Relaxed structures from a DFT study of N on O's site near the interface of amorphous HfO2 on amorphous InGaZn4O7

They can include metastable forms and reference structures, such as a clean host or a free molecule. Learned potentials proposed many of the starting structures, and made any amorphous part.

A periodic cell (Ga11Hf40In11NO156Zn44, charge +5), relaxed in HSE06:
263
Lattice="11 0 0 0 11 0 0 0 26.5684" pbc="T T T"
O 3.062 6.593 0.61
O 0.163 7.278 0.675
In 1.426 2.499 0.879
Zn 1.945 8.24 0.899
O 4.396 8.672 0.88
Zn 10.882 10.896 0.919
O 6.469 8.617 0.975
O 9.465 9.511 0.981
O 1.734 10.086 1.102
Zn 7.598 6.593 1.152
O 6.089 5.444 1.285
O 5.298 0.038 1.375
O 1.459 4.496 1.396
Zn 5.695 1.922 1.458
N 5.39 8.462 1.57
In 7.691 10.546 1.682
Zn 4.2 5.463 1.807
Zn 3.353 10.934 1.936
O 10.696 1.623 1.981
Zn 10.053 7.976 2.285
O 7.566 1.464 2.447
O 4.994 3.454 2.435
O 2.554 1.681 2.466
O 8.697 4.085 2.746
Ga 9.147 2.338 2.828
Zn 6.708 4.334 2.815
O 8.39 7.132 2.762
Zn 1.317 5.177 3.146
O 3.299 5.522 3.533
O 6.985 9.826 3.606
Zn 0.858 1.752 3.653
O 10.993 6.435 3.719
Zn 5.371 8.693 3.679
In 3.543 3.103 3.783
O 4.04 10.251 3.817
O 10.239 9.127 3.985
In 8.874 5.673 4.199
Zn 5.76 0.3 4.286
O 1.58 3.485 4.319
O 9.898 1.808 4.51
O 2.137 8.246 4.489
O 6.885 4.917 4.669
Ga 0.349 7.868 4.815
Zn 8.273 8.838 4.775
Zn 10.18 10.903 4.817
Ga 3.267 6.755 4.914
O 1.307 0.265 5.042
O 4.954 2.029 4.963
O 4.93 7.546 5.136
Ga 2.709 9.941 5.063
Zn 6.287 3.367 5.584
O 8.167 7.164 5.707
Zn 0.887 4.58 5.836
O 9.92 4.885 5.875
Zn 9.491 2.977 6.145
O 8.877 10.287 6.122
O 2.321 5.87 6.241
Zn 6.387 6.232 6.277
O 5.98 10.763 6.263
Ga 1.191 1.322 6.619
O 0.033 7.814 6.605
O 7.697 2.313 6.685
Zn 5.189 8.943 6.724
Zn 4.665 1.207 6.757
O 3.311 9.593 6.766
Ga 7.638 0.414 6.909
O 0.432 2.955 6.903
O 5.303 4.518 6.936
In 9.389 6.502 7.332
O 2.838 1.13 7.384
Zn 10.275 9.489 7.514
O 0.025 0.324 7.633
Zn 3.622 5.168 7.607
O 5.838 7.562 7.873
O 7.744 5.322 8.034
Zn 1.458 7.265 8.008
Ga 2.643 10.388 8.413
O 5.249 1.922 8.489
In 6.518 3.609 8.483
O 7.621 0.13 8.702
Zn 0.648 3.884 8.709
O 10.938 5.745 8.658
O 9.276 8.289 8.719
O 3.173 6.746 8.797
O 1.287 9.129 8.763
O 2.599 4.04 8.961
Zn 3.321 2.255 9.202
Ga 0.223 0.935 9.376
Zn 4.467 8.133 9.379
In 6.823 6.443 9.506
O 4.188 10.113 9.5
Zn 5.778 0.366 9.568
O 2.022 0.684 9.783
O 10.69 2.603 9.788
O 5.371 4.929 10.019
In 7.999 9.437 9.955
O 10.061 10.898 10.323
O 7.368 3.158 10.43
Ga 10.387 6.027 10.414
Zn 8.252 1.429 10.49
In 3.307 5.457 10.478
O 6.324 8.188 10.506
In 0.151 9.091 10.55
O 8.536 6.177 10.81
O 4.064 2.092 11.043
O 0.677 7.165 11.026
O 6.999 0.031 11.119
Zn 5.58 3.359 11.393
O 3.902 7.302 11.434
In 3.403 0 11.511
Zn 8.52 4.332 11.576
O 10.537 4.626 11.632
O 9.182 8.905 11.611
Zn 10.836 2.691 11.752
O 1.668 9.838 11.957
O 2.434 4.715 12.198
Zn 2.252 7.971 12.159
Ga 5.402 8.081 12.201
O 9.149 1.687 12.297
Zn 9.499 10.749 12.306
Zn 2.794 2.696 12.437
Zn 8.442 7.377 12.532
O 4.83 9.778 12.504
O 1.063 1.883 12.978
Zn 6.412 10.893 12.976
Zn 0.579 5.542 13.085
O 5.18 4.049 13.188
O 6.586 7.124 13.228
O 3.817 0.93 13.453
O 8.247 4.199 13.502
O 1.531 7.2 13.739
O 6.613 1.7 13.8
Zn 3.524 4.994 13.829
Zn 1.127 10.947 13.756
Ga 8.331 2.382 13.861
Zn 6.546 5.179 13.87
O 9.701 6.714 13.851
O 10.288 10.069 13.914
Zn 10.856 8.212 14.307
O 7.207 9.658 14.284
O 2.979 3.152 14.446
O 10.956 4.339 14.634
Zn 4.122 10.279 14.619
Hf 4.863 2.246 14.712
O 4.538 8.273 14.791
O 2.225 9.787 14.934
Hf 1.117 2.73 15.007
O 9.387 1.641 15.172
Hf 9.316 5.346 15.338
Hf 2.626 7.766 15.446
Hf 8.794 10.389 15.378
O 3.1 5.792 15.514
O 7.284 5.997 15.503
Hf 6.519 7.944 15.456
O 1.006 0.91 15.652
O 4.821 0.71 16.027
O 5.102 3.807 16.055
O 8.524 8.407 16.074
O 8.213 3.862 16.208
O 0.673 8.009 16.151
O 7.594 0.542 16.527
O 10.271 10.075 16.66
O 1.822 3.349 16.823
Hf 1.348 10.316 16.899
O 5.434 6.599 17.015
O 5.953 9.132 17.016
O 9.844 6.089 17.143
Hf 8.788 2.153 17.175
Hf 3.399 4.633 17.161
O 2.932 8.796 17.231
Hf 6.6 4.796 17.327
Hf 10.095 8.108 17.424
Hf 5.906 0.093 17.651
O 1.976 0.726 18.138
O 10.267 3.563 18.059
Hf 4.534 7.972 18.166
O 10.172 1.099 18.305
O 7.278 2.901 18.285
O 3.018 6.254 18.345
Hf 0.933 2.333 18.515
O 4.928 4.298 18.514
O 7.697 5.862 18.744
O 0.338 9.433 18.67
O 8.78 8.687 18.933
O 7.525 0.289 18.99
O 4.76 9.915 18.953
O 5.111 1.525 19.198
O 2.36 3.82 19.207
Hf 9.556 5.126 19.163
O 0.363 6.913 19.436
Hf 9.402 10.646 19.539
O 5.672 7.485 19.86
Hf 1.928 5.726 20.04
Hf 4.214 3.241 20.072
Hf 7.228 2.031 20.203
Hf 7.692 7.704 20.276
O 8.642 3.666 20.386
Hf 1.056 8.756 20.382
O 0.641 2.018 20.544
Hf 4.343 10.997 20.524
O 2.407 10.293 20.645
O 10.953 4.689 20.73
O 2.788 7.604 20.658
O 8.975 1.144 20.825
O 9.004 6.419 20.92
O 5.925 3.402 21.112
O 10.882 10.339 21.085
O 3.337 1.679 21.195
O 3.608 5.029 21.174
O 6.194 0.553 21.345
O 8.373 9.54 21.309
Hf 9.994 2.733 21.554
Hf 4.718 7.463 21.661
Hf 1.581 0.728 21.83
O 4.764 9.507 21.906
O 6.731 8.046 22.248
O 10.923 7.989 22.179
Hf 10.29 5.866 22.355
O 1.417 5.996 22.357
O 5.774 5.926 22.647
Hf 6.698 10.136 22.551
O 7.913 2.547 22.718
Hf 6.579 4.09 22.921
Hf 9.958 9.896 22.902
O 10.847 1.176 22.967
O 1.845 3.329 23.058
Hf 3.037 4.785 23.101
O 1.504 9.75 23.128
O 10.34 3.949 23.19
O 8.316 5.547 23.436
O 3.568 7.284 23.354
Hf 1.533 7.732 23.531
O 8.323 10.918 23.542
O 4.67 3.543 23.631
O 2.328 1.011 23.822
O 8.773 8.375 23.958
Hf 7.129 7.061 24.084
O 5.765 0.557 24.182
Hf 0.535 2.536 24.466
Hf 7.819 1.553 24.614
O 0.044 6.815 24.665
Hf 3.935 2.021 24.786
O 5.625 8.67 24.831
O 7.214 3.598 24.932
Zn 9.142 4.198 24.856
O 2.555 5.754 24.874
O 10.773 9.72 24.917
O 9.551 2.153 25.132
Hf 1.789 10.51 25.099
O 5.619 6.045 25.242
Hf 4.058 7.216 25.368
O 2.353 8.51 25.36
O 2.394 2.982 25.65
O 10.965 4.182 25.735
Hf 9.81 8.151 25.729
O 3.653 0.125 25.789
Hf 5.542 10.432 25.86
O 0.747 1.015 26.04
O 8.203 6.952 25.974
Zn 5.93 4.337 26.189
O 7.372 0.203 26.253
O 5.151 2.538 26.281
Hf 1.131 5.643 26.315

A periodic cell (Ga11Hf40In11NO156Zn44, charge +4, net moment 1 μB), relaxed in HSE06:
263
Lattice="11 0 0 0 11 0 0 0 26.5684" pbc="T T T"
O 3.035 6.587 0.65
O 4.394 8.75 0.555
O 0.178 7.298 0.669
In 1.423 2.499 0.877
Zn 2.007 8.273 0.909
O 6.512 8.681 0.909
Zn 10.865 10.896 0.916
O 9.463 9.505 0.958
Zn 7.495 6.778 1.139
O 1.716 10.106 1.107
O 6.12 5.457 1.3
O 5.29 0.067 1.42
O 1.404 4.49 1.4
N 5.325 8.417 1.444
Zn 5.737 1.933 1.461
In 7.642 10.484 1.684
Zn 4.259 5.564 1.833
Zn 3.355 10.937 1.907
O 10.707 1.611 1.991
Zn 10.058 7.973 2.258
O 7.587 1.42 2.455
O 2.559 1.693 2.459
O 5.049 3.45 2.462
Ga 9.152 2.305 2.833
O 8.721 4.057 2.773
Zn 6.751 4.345 2.8
O 8.392 7.153 2.771
Zn 1.331 5.173 3.144
O 3.308 5.523 3.529
Zn 5.286 8.699 3.492
O 6.945 9.797 3.617
Zn 0.874 1.747 3.653
O 10.997 6.421 3.724
In 3.562 3.106 3.758
O 4.005 10.27 3.808
O 10.234 9.12 3.972
In 8.893 5.671 4.183
Zn 5.74 0.276 4.273
O 1.601 3.48 4.326
O 9.909 1.795 4.522
O 2.126 8.242 4.481
O 6.901 4.919 4.673
Zn 8.242 8.801 4.722
Ga 0.339 7.865 4.806
Zn 10.165 10.889 4.801
Ga 3.274 6.765 4.903
O 1.296 0.256 5.046
O 4.953 2.021 4.966
O 4.93 7.581 5.056
Ga 2.698 9.936 5.059
Zn 6.283 3.361 5.559
O 8.184 7.153 5.708
Zn 0.901 4.573 5.831
O 9.933 4.877 5.874
Zn 9.492 2.973 6.136
O 8.867 10.27 6.111
O 2.333 5.877 6.24
Zn 6.393 6.232 6.234
O 5.973 10.763 6.266
Ga 1.184 1.31 6.617
O 0.035 7.813 6.601
Zn 5.198 8.926 6.645
O 7.696 2.309 6.69
Zn 4.66 1.205 6.75
O 3.307 9.572 6.76
Ga 7.634 0.403 6.899
O 0.438 2.948 6.906
O 5.315 4.513 6.929
In 9.4 6.487 7.324
O 2.833 1.115 7.384
Zn 10.248 9.484 7.492
O 0.024 0.309 7.64
Zn 3.636 5.164 7.602
O 5.838 7.547 7.828
O 7.769 5.3 8.043
Zn 1.475 7.266 7.983
Ga 2.649 10.377 8.405
O 5.246 1.916 8.489
In 6.534 3.589 8.464
O 7.624 0.121 8.698
Zn 0.654 3.877 8.705
O 10.944 5.737 8.66
O 9.283 8.283 8.723
O 3.182 6.741 8.795
O 1.302 9.114 8.769
O 2.606 4.035 8.957
Zn 3.322 2.246 9.202
Zn 4.481 8.133 9.328
Ga 0.229 0.924 9.38
In 6.823 6.428 9.483
O 4.192 10.104 9.495
Zn 5.778 0.354 9.556
O 2.028 0.673 9.786
O 10.703 2.595 9.791
O 5.373 4.92 10.011
In 7.997 9.428 9.953
O 10.066 10.89 10.33
O 7.367 3.147 10.426
Ga 10.383 6.016 10.413
Zn 8.247 1.417 10.496
In 3.31 5.452 10.477
O 6.311 8.173 10.477
In 0.149 9.076 10.54
O 8.531 6.171 10.808
O 4.061 2.083 11.048
O 0.665 7.155 11.042
O 6.994 0.018 11.116
Zn 5.577 3.356 11.386
O 3.894 7.279 11.453
In 3.404 10.985 11.511
Zn 8.511 4.326 11.575
O 10.529 4.617 11.635
O 9.174 8.897 11.61
Zn 10.832 2.683 11.754
O 1.665 9.829 11.957
O 2.429 4.705 12.195
Zn 2.248 7.963 12.168
Ga 5.401 8.065 12.183
O 9.145 1.675 12.3
Zn 9.504 10.737 12.309
Zn 2.787 2.687 12.434
Zn 8.444 7.366 12.535
O 4.834 9.761 12.494
O 1.058 1.874 12.979
Zn 6.408 10.878 12.979
Zn 0.569 5.539 13.089
O 5.178 4.043 13.184
O 6.586 7.119 13.22
O 3.82 0.909 13.459
O 8.24 4.189 13.5
O 6.61 1.687 13.806
Zn 3.519 4.984 13.829
O 1.531 7.192 13.75
Zn 1.127 10.937 13.76
Ga 8.328 2.373 13.866
Zn 6.542 5.175 13.87
O 9.7 6.706 13.858
O 10.287 10.056 13.917
Zn 10.859 8.203 14.324
O 7.206 9.652 14.294
O 2.975 3.138 14.44
O 10.948 4.33 14.638
Zn 4.123 10.27 14.633
Hf 4.86 2.235 14.718
O 4.54 8.272 14.806
O 2.223 9.775 14.939
Hf 1.116 2.725 15.013
O 9.378 1.628 15.177
Hf 9.31 5.342 15.351
Hf 8.796 10.38 15.388
O 3.099 5.781 15.516
O 7.279 5.99 15.502
Hf 2.629 7.757 15.461
Hf 6.518 7.94 15.472
O 1.01 0.902 15.647
O 4.825 0.706 16.039
O 5.089 3.794 16.055
O 8.526 8.4 16.087
O 8.207 3.85 16.21
O 0.678 7.99 16.165
O 7.603 0.521 16.553
O 10.285 10.061 16.653
O 1.819 3.348 16.826
Hf 1.354 10.315 16.908
O 5.429 6.592 17.023
O 5.957 9.125 17.033
O 9.845 6.087 17.149
Hf 8.784 2.148 17.19
Hf 3.393 4.631 17.176
O 2.937 8.796 17.24
Hf 6.595 4.776 17.337
Hf 10.104 8.104 17.444
Hf 5.909 0.09 17.674
O 1.972 0.737 18.133
O 10.263 3.558 18.058
Hf 4.537 7.963 18.186
O 10.166 1.091 18.314
O 7.271 2.874 18.296
O 3.02 6.254 18.354
Hf 0.926 2.337 18.53
O 4.92 4.281 18.519
O 7.689 5.817 18.725
O 0.342 9.442 18.674
O 8.785 8.694 18.944
O 7.513 0.273 19.025
O 4.76 9.914 18.966
O 5.118 1.52 19.228
O 2.356 3.826 19.216
Hf 9.538 5.119 19.172
O 0.372 6.929 19.431
Hf 9.399 10.645 19.561
O 5.683 7.486 19.871
Hf 4.209 3.244 20.094
Hf 1.918 5.73 20.063
Hf 7.218 2.01 20.245
Hf 7.696 7.751 20.324
O 8.642 3.657 20.385
Hf 1.062 8.765 20.39
Hf 4.35 10.995 20.544
O 0.64 2.025 20.552
O 2.406 10.305 20.632
O 10.953 4.704 20.733
O 2.791 7.609 20.658
O 8.978 1.142 20.843
O 9.001 6.429 20.909
O 5.924 3.413 21.117
O 10.884 10.348 21.091
O 3.335 1.681 21.206
O 3.614 5.043 21.186
O 8.377 9.541 21.336
O 6.186 0.534 21.402
Hf 9.994 2.74 21.568
Hf 4.712 7.45 21.676
Hf 1.58 0.725 21.844
O 4.735 9.493 21.914
O 6.728 8.042 22.242
O 10.928 8.004 22.173
Hf 10.287 5.885 22.366
O 1.425 6.01 22.361
O 7.903 2.553 22.711
O 5.751 5.931 22.69
Hf 6.62 10.116 22.666
Hf 6.588 4.102 22.928
Hf 9.92 9.91 22.898
O 10.846 1.194 22.969
O 1.847 3.367 23.071
Hf 3.054 4.808 23.131
O 1.542 9.769 23.116
O 10.337 3.965 23.188
O 8.314 5.558 23.415
O 3.57 7.317 23.375
Hf 1.538 7.756 23.531
O 4.676 3.549 23.639
O 8.297 10.929 23.563
O 2.327 1.037 23.824
O 8.781 8.379 23.947
Hf 7.131 7.083 24.106
O 5.737 0.571 24.208
Hf 0.542 2.555 24.47
Hf 7.8 1.563 24.637
O 0.05 6.815 24.652
O 5.735 8.752 24.693
Hf 3.964 2.015 24.805
O 7.212 3.627 24.931
Zn 9.145 4.219 24.864
O 2.586 5.774 24.907
O 10.778 9.724 24.888
O 9.541 2.174 25.126
Hf 1.789 10.529 25.097
O 5.628 6.119 25.297
Hf 4.055 7.272 25.42
O 2.321 8.523 25.357
O 2.401 2.98 25.657
O 10.976 4.197 25.723
Hf 9.825 8.153 25.724
O 3.65 0.139 25.799
Hf 5.539 10.402 25.931
O 0.731 1.022 26.034
O 8.239 6.933 25.959
Zn 5.94 4.374 26.202
O 7.347 0.255 26.27
O 5.161 2.576 26.296
Hf 1.138 5.66 26.329

A periodic cell (Ga11Hf40In11NO156Zn44, charge +4, net moment 1 μB), relaxed in HSE06:
263
Lattice="11 0 0 0 11 0 0 0 26.5684" pbc="T T T"
O 4.857 8.589 0.11
O 2.939 6.616 0.622
O 0.112 7.305 0.635
In 1.489 2.483 0.877
Zn 1.935 8.278 0.878
Zn 10.845 10.912 0.914
O 9.424 9.529 0.985
Zn 7.319 6.841 1.134
O 1.741 10.106 1.097
N 5.637 8.254 1.152
O 6.047 5.397 1.321
O 5.381 10.939 1.33
Zn 5.767 1.861 1.431
O 1.337 4.481 1.392
In 7.6 10.487 1.661
Zn 4.278 5.911 1.931
Zn 3.427 10.885 1.909
O 10.766 1.617 2
O 4.861 7.919 2.161
Zn 10.001 7.982 2.252
O 7.666 1.422 2.361
O 2.63 1.674 2.438
O 5.264 3.209 2.666
O 8.326 7.168 2.725
Ga 9.196 2.322 2.807
O 8.761 4.077 2.777
Zn 6.794 4.326 2.801
Zn 1.325 5.175 3.137
Zn 0.92 1.745 3.65
O 3.312 5.531 3.555
O 6.977 9.87 3.648
In 3.603 3.123 3.74
O 10.995 6.461 3.69
Zn 5.383 8.752 3.812
O 4.04 10.325 3.864
O 10.232 9.141 3.976
In 8.877 5.711 4.168
Zn 5.739 0.352 4.346
O 1.631 3.484 4.304
O 9.918 1.817 4.513
O 2.146 8.262 4.517
O 6.913 4.948 4.685
Ga 0.348 7.887 4.798
Zn 8.276 8.864 4.775
Zn 10.172 10.92 4.796
Ga 3.267 6.767 4.952
O 1.308 0.277 5.059
O 4.918 2.035 5.074
Ga 2.713 9.965 5.086
O 4.919 7.543 5.255
Zn 6.253 3.396 5.547
O 8.181 7.19 5.708
Zn 0.899 4.569 5.816
O 9.936 4.905 5.853
Zn 9.48 3.002 6.108
O 8.888 10.311 6.134
O 2.311 5.87 6.264
Zn 6.385 6.255 6.259
O 5.987 10.764 6.316
Ga 1.187 1.328 6.633
O 0.036 7.827 6.595
O 7.696 2.335 6.703
Zn 4.654 1.204 6.816
Zn 5.187 8.955 6.784
O 3.31 9.612 6.793
Ga 7.646 0.433 6.929
O 0.43 2.964 6.898
O 5.321 4.545 6.952
In 9.4 6.503 7.319
O 2.82 1.137 7.433
Zn 10.272 9.497 7.506
Zn 3.632 5.167 7.617
O 0.039 0.32 7.658
O 5.871 7.587 7.928
Zn 1.469 7.265 7.995
O 7.776 5.324 8.055
Ga 2.639 10.391 8.439
O 5.256 1.934 8.53
In 6.556 3.6 8.458
O 7.637 0.147 8.725
Zn 0.649 3.885 8.699
O 10.942 5.747 8.657
O 9.299 8.301 8.737
O 3.183 6.751 8.804
O 1.297 9.119 8.78
O 2.599 4.043 8.97
Zn 3.319 2.259 9.225
Ga 0.23 0.932 9.397
Zn 4.477 8.135 9.407
In 6.827 6.434 9.517
O 4.192 10.116 9.522
Zn 5.78 0.375 9.595
O 2.023 0.678 9.824
O 10.701 2.605 9.792
O 5.374 4.927 10.031
In 7.991 9.431 9.961
O 10.063 10.901 10.342
O 7.378 3.155 10.427
Ga 10.386 6.018 10.412
Zn 8.259 1.421 10.487
In 3.313 5.458 10.481
O 6.336 8.177 10.543
In 0.132 9.077 10.543
O 8.538 6.171 10.822
O 0.668 7.157 11.038
O 7.003 0.027 11.135
O 4.066 2.088 11.062
Zn 5.585 3.361 11.382
O 3.903 7.3 11.448
In 3.396 10.993 11.528
Zn 8.522 4.321 11.58
O 10.537 4.619 11.634
O 9.176 8.901 11.617
Zn 10.837 2.686 11.757
O 1.656 9.83 11.962
O 2.435 4.715 12.2
Zn 2.243 7.968 12.155
Ga 5.401 8.076 12.226
O 9.149 1.686 12.305
Zn 9.492 10.745 12.313
Zn 2.793 2.699 12.438
Zn 8.439 7.37 12.535
O 4.828 9.774 12.517
O 1.067 1.876 12.978
Zn 6.411 10.886 12.989
Zn 0.575 5.541 13.083
O 5.183 4.041 13.186
O 6.587 7.116 13.248
O 3.821 0.919 13.47
O 8.247 4.188 13.508
O 1.532 7.193 13.737
O 6.614 1.692 13.816
Zn 3.529 4.989 13.828
O 9.701 6.7 13.849
Zn 1.119 10.936 13.755
Ga 8.334 2.372 13.875
Zn 6.544 5.167 13.876
O 10.283 10.06 13.916
Zn 10.849 8.202 14.312
O 7.208 9.652 14.292
O 2.983 3.148 14.443
O 10.956 4.327 14.628
Zn 4.126 10.272 14.635
Hf 4.864 2.238 14.719
O 4.543 8.27 14.8
O 2.223 9.779 14.929
Hf 1.122 2.725 15.007
O 9.381 1.626 15.188
Hf 9.312 5.329 15.334
Hf 2.624 7.757 15.44
Hf 8.796 10.375 15.392
O 3.104 5.785 15.511
O 7.286 5.979 15.508
Hf 6.53 7.931 15.468
O 1.009 0.905 15.647
O 4.824 0.713 16.045
O 5.112 3.806 16.057
O 0.678 7.976 16.143
O 8.531 8.386 16.07
O 8.208 3.843 16.213
O 7.599 0.521 16.552
O 10.288 10.046 16.646
O 1.831 3.342 16.817
Hf 1.352 10.311 16.894
O 5.44 6.595 17.007
O 5.959 9.131 17.023
O 9.833 6.067 17.134
Hf 8.779 2.142 17.204
Hf 3.396 4.637 17.172
O 2.923 8.8 17.224
Hf 6.598 4.774 17.327
Hf 10.121 8.082 17.439
Hf 5.907 0.096 17.676
O 10.279 3.55 18.048
O 1.986 0.716 18.131
Hf 4.533 7.977 18.149
O 10.176 1.081 18.302
O 7.275 2.906 18.308
O 3.007 6.259 18.338
Hf 0.936 2.319 18.508
O 4.927 4.299 18.514
O 0.349 9.428 18.658
O 7.705 5.886 18.75
O 8.77 8.693 18.894
O 7.52 0.301 19.019
O 4.766 9.913 18.967
O 5.124 1.521 19.223
O 2.362 3.826 19.192
Hf 9.586 5.12 19.161
O 0.336 6.898 19.354
Hf 9.393 10.634 19.555
O 5.619 7.414 19.816
Hf 1.892 5.728 20.031
Hf 4.211 3.24 20.076
Hf 7.674 7.613 20.169
Hf 7.224 2.019 20.27
O 8.661 3.665 20.366
Hf 1.075 8.79 20.374
O 0.655 2.026 20.526
Hf 4.377 10.992 20.562
O 10.971 4.702 20.719
O 2.75 7.585 20.675
O 2.429 10.301 20.693
O 8.991 1.152 20.836
O 9.019 6.403 20.903
O 5.91 3.429 21.122
O 10.906 10.373 21.062
O 3.355 1.688 21.197
O 3.575 5.021 21.19
O 8.431 9.519 21.281
O 6.194 0.536 21.413
Hf 10.021 2.757 21.537
Hf 4.709 7.402 21.644
Hf 1.594 0.769 21.856
O 4.8 9.432 21.852
O 6.791 7.928 22.076
O 10.966 8.004 22.101
Hf 10.249 5.903 22.393
O 1.387 5.982 22.371
Hf 6.767 9.978 22.509
O 7.881 2.577 22.687
O 5.737 5.93 22.699
Hf 9.987 9.911 22.879
O 10.835 1.187 22.967
O 1.746 3.249 22.957
Hf 6.521 4.103 22.953
Hf 2.921 4.712 23.086
O 1.434 9.783 23.139
O 10.302 3.971 23.17
O 3.563 7.321 23.373
O 8.296 5.552 23.462
Hf 1.534 7.755 23.492
O 8.311 10.908 23.505
O 4.596 3.582 23.649
O 2.362 1.003 23.832
O 8.881 8.316 23.835
Hf 7.131 7.136 24.056
O 5.681 0.85 24.267
O 6.109 9.023 24.375
Hf 7.789 1.543 24.544
Hf 0.469 2.554 24.482
O 0.035 6.843 24.617
Hf 3.951 2.036 24.836
Zn 9.066 4.198 24.842
O 7.127 3.588 24.942
O 2.5 5.695 24.879
O 10.735 9.783 24.945
O 9.505 2.179 25.124
Hf 1.781 10.535 25.113
O 5.639 6.183 25.273
O 2.325 8.522 25.325
Hf 3.928 7.112 25.403
O 2.295 3.033 25.595
O 10.866 4.233 25.696
Hf 9.8 8.187 25.695
O 3.643 0.138 25.825
Hf 5.571 10.463 25.755
O 0.724 1.032 26.043
O 8.089 7.18 25.988
O 7.374 0.207 26.201
Zn 5.88 4.38 26.22
Hf 1.05 5.635 26.327
O 4.979 2.66 26.421
